DFT results

[r²SCAN+rVV10] titanium(IV) selenide (#166) (remark: has imaginary modes; may be too low, without LO-TO splitting): maximum phonon frequency = 320 cm^-1
[r2SCAN] UY6O12 (#148): maximum phonon frequency = 730 cm^-1, average phonon frequency ⟨ω⟩ = 322 cm^-1, TD derived from the average phonon frequency = 617 K, maximum phonon gap = 55 cm^-1, zero-point energy correction = 59.8 meV/atom, specific heat cv at 298 K = 0.395 kJ/(kg K)
[r2SCAN] copper(II) selenate (#15): maximum phonon frequency = 899 cm^-1, highest long-wavelength LO phonon frequency ωLO = 896 cm^-1, average phonon frequency ⟨ω⟩ = 397 cm^-1, TD derived from the average phonon frequency = 761 K, maximum phonon gap = 249 cm^-1, zero-point energy correction = 73.8 meV/atom
[r2SCAN] Ba3YRu2O9 (P63/mmc): maximum phonon frequency = 792 cm^-1, average phonon frequency ⟨ω⟩ = 296 cm^-1, TD derived from the average phonon frequency = 567 K, maximum phonon gap = 62 cm^-1, zero-point energy correction = 55.0 meV/atom, specific heat cv at 298 K = 0.362 kJ/(kg K)
[r2SCAN] CuNb3O8 (P21/c): maximum phonon frequency = 853 cm^-1, average phonon frequency ⟨ω⟩ = 353 cm^-1, TD derived from the average phonon frequency = 677 K, maximum phonon gap = 28 cm^-1, zero-point energy correction = 65.6 meV/atom, specific heat cv at 298 K = 0.490 kJ/(kg K)
[r²SCAN+rVV10] α-metaboric acid (H3B3O6) (remark: has imaginary modes): maximum phonon frequency = 3501 cm^-1, highest long-wavelength LO phonon frequency ωLO = 3501 cm^-1
[r2SCAN] SnZnBa (#194): maximum phonon frequency = 175 cm^-1, average phonon frequency ⟨ω⟩ = 99 cm^-1, TD derived from the average phonon frequency = 189 K, maximum phonon gap = 16 cm^-1, zero-point energy correction = 18.3 meV/atom, specific heat cv at 298 K = 0.228 kJ/(kg K)
[r2SCAN] Ba3CaPdO6 (R-3c): maximum phonon frequency = 564 cm^-1, highest long-wavelength LO phonon frequency ωLO = 564 cm^-1, average phonon frequency ⟨ω⟩ = 272 cm^-1, TD derived from the average phonon frequency = 522 K, maximum phonon gap = 10 cm^-1, zero-point energy correction = 50.6 meV/atom